First-principles data

Calculations on Sc2Pd3Ag (P4mm) with SevenNet-0 (machine-learned potential) yield a formation energy of -0.77 eV/atom.